* spinel ZnRh2O4: r2SCAN electronic permittivity 7.19, ionic permittivity 3.84, refractive index 2.68, birefringence 0.000, reflectance below the gap 0.209, electronic polarisability 12.4 Å³ per formula unit
* ZnMn3O7 (#148): HSE06 electronic permittivity 5.68, refractive index 2.38, birefringence 0.752, reflectance below the gap 0.167, electronic polarisability 17.1 Å³ per formula unit
* Rb2PtC2 (P-3m1): HSE06 electronic permittivity 5.29, refractive index 2.30, birefringence 1.290, reflectance below the gap 0.155, electronic polarisability 18.4 Å³ per formula unit
* SrAl2(P2O7)2 (#2): HSE06 electronic permittivity 2.60, refractive index 1.61, birefringence 0.028, reflectance below the gap 0.055, electronic polarisability 19.9 Å³ per formula unit